1. amorphous InGaZnO₄ cooled from the melt at 3 K/ps, In atom (with a share of the trapped electrons; neighbours O at 2.07, 2.15, 2.25 and 2.35 Å; nearest metal In at 2.80 Å; 2.66 Å from the defect) at interstitial H (charge -1; as a hydroxyl; nearest metals Ga at 2.4 Å, Ga at 2.5 Å, Zn at 2.5 Å, Ga at 2.6 Å and In at 2.7 Å): HSE06 on r2SCAN geometries (remark: such values missed their lab check, which had only other elements; a learned potential made the glass; metals trap two of the electrons, and in HSE06 such forms are almost never as stable as charge +1; includes a lasting rearrangement of the glass; the sign means little, as η is near 1) QCC C_Q for In-115 -266 MHz, ηQ 0.87